With r2SCAN, we obtain for Fe5Ni (P-6m2) (lattice fixed to that of Ru5Ni) an electronic DOS in a window of about ±0.2 eV centered on the Fermi energy of 1.254 states/eV per atom, a spin polarisation near the Fermi level of -76.13 % and a largest single-site spin moment (m_max) of 3.037 μ_B.